* cubic gallium(III) arsenide, nitrogen–vacancy complex (N_As–V_As), charge 0, spin 1/2, about C1 symmetry, nucleus: As with 4 Ga at 2.43 to 2.56 Å, 2.56 Å from the atom with the most spin: hybrid DFT (HSE06) (remark: this charge is never the stable one) quadrupole coupling eQVzz/h of ⁷⁵As 24.0 MHz, field-gradient asymmetry η 0.54, net spin on the atom (in its Voronoi cell) 0.070 electrons, net s spin on the atom (in its PAW sphere) 0.008 electrons, net p spin on the atom (in its PAW sphere) 0.030 electrons, net d spin on the atom (in its PAW sphere) 0.001 electrons